First-principles data

Formula; Symmetry; Functional; Result
CaFe3Si4O12; C2, No. 5; r2SCAN+U; electron effective mass m* 1.70 mₑ
RbMgMnCl6; C2; HSE06; theoretical band gap 1.85 eV
Y2Au3Ga2; C2/m, No. 12; r2SCAN; "energy width ΔE of the hyperbolic window 0.00 eV; mean imaginary dielectric constant ε₂ due to interband transitions at wavelengths of 800 to 2500 nm 34"
Ba2Ta2O7; Imma; r2SCAN; K0 156 GPa
Ti5RhIr6; Immm, No. 71; r2SCAN; "average net Bader charge per Ti atom 1.58 e; average net Bader charge per Rh atom -0.36 e; average net Bader charge per Ir atom -1.26 e"
La2AgSb4; P-4m2, No. 115; r2SCAN+rVV10; DOS(EF) (with SOC) 0.46 per eV per atom
Y2W2Si2C; C2/m; r2SCAN; mean imaginary dielectric constant ε₂ due to interband transitions at wavelengths of 800 to 2500 nm 28
YCr6S8; R-3, No. 148; r2SCAN; "EFG tensor eigenvalue Vzz for Y -10.3 ×10²¹ V/m²; electric field gradient asymmetry η at the yttrium nucleus 0.11; EFG tensor eigenvalue Vzz for Cr -2.82 ×10²¹ V/m²; electric field gradient asymmetry η at the chromium nucleus 0.14; magnitude of e²qQ/h at the Cr site 10.2 MHz; highest Cr NQR frequency 5.12 MHz"